formula & space group & system & functional & remark & formation energy [eV] \\
\hline
Sc3NiGa3Si2 & P31m & neutral Ga vacancy, 27-atom cell, from the pure elements & DFT-LDA & doubtful: it includes the strain energy of another functional's geometry & 1.75 \\
monoclinic Na2CdPbO4 & P2/m, no. 10 & neutral point defect V_Na (site 1 of 2), 32 atoms per supercell, pure elements as reference & r²SCAN & - & 4.36 \\
wurtzite indium nitride & - & neutral point defect V_In, In-rich environment, 36 atoms per supercell & r²SCAN & - & 6.45 \\
orthorhombic TaW3S2Se6 & Pmm2, no. 25 & neutral point defect V_Se (site 1 of 3), 24 atoms per supercell, pure elements as reference & HSE & doubtful: it includes the strain energy of another functional's geometry & 3.31 \\
orthorhombic Mg3Al13 & Amm2, no. 38 & neutral point defect V_Al (site 7 of 7), Mg-rich environment, 32 atoms per supercell & AM05 & doubtful: it includes the strain energy of another functional's geometry & 1.09 \\
double perovskite LiLa2ReO6 & - & neutral point defect V_Re, 40 atoms per supercell, pure elements as reference & MACE-MPA-0 (machine-learned potential) & - & 1.27 \\
orthorhombic SrCuMnSe3 & Cmcm, no. 63 & neutral point defect Se_i, 36 atoms per supercell, pure elements as reference & GGA-PBEsol & - & 1.34 \\
monoclinic ordered In0.375Ga0.625P & Cm, no. 8 & neutral point defect Ga_i, 48 atoms per supercell, pure elements as reference & PET-OMat-S (machine-learned potential) & - & 2.44 \\
monoclinic ordered Cd0.75Zn0.25Se0.75Te0.25 & Pm, no. 6 & neutral point defect Zn_Cd (site 1 of 3), 32 atoms per supercell, pure elements as reference & PET-OMAD-S (machine-learned potential) & - & -0.10 \\
tetragonal Pd5Sn7 & I4mm, no. 107 & neutral point defect V_Pd (10-fold site), Sn-rich environment, 36 atoms per supercell & r²SCAN & - & 0.31 \\
hexagonal Ir2B3 & P63/mmc, no. 194 & neutral point defect He_i, Ir-rich environment, 70 atoms per supercell & r²SCAN & doubtful: the cells may differ in a second way, such as a distortion that only some of them made, so their differences needn't come from the stated change & 3.21 \\
monoclinic Pt3Au2Cu4 & C2/m, no. 12 & neutral point defect Pt_Cu (next to 3 Au, 3 Cu and 6 Pt), 36 atoms per supercell, pure elements as reference & GGA-PBEsol & - & 0.14 \\
rhombohedral MgY3Sc3Se8 & R-3m, no. 166 & neutral point defect H_i, 30 atoms per supercell, pure elements as reference & mBEEF & doubtful: it includes the strain energy of another functional's geometry & 0.36 \\
orthorhombic ordered Ta0.0625Nb0.9375 & Cmmm, no. 65 & neutral point defect Ta_Nb (site 2 of 7), Nb-rich environment, 32 atoms per supercell & vdW-DF3-opt2 & doubtful: it includes the strain energy of another functional's geometry & 0.06 \\
tetragonal ordered LiCl0.5Br0.5 & P-4m2, no. 115 & neutral point defect Br_Cl, 32 atoms per supercell, pure elements as reference & r²SCAN & - & 0.44 \\
trigonal Au2AgInSb & P3m1, no. 156 & neutral point defect Ag_Sb, 30 atoms per supercell, pure elements as reference & PET-OMat-S (machine-learned potential) & - & 0.35 \\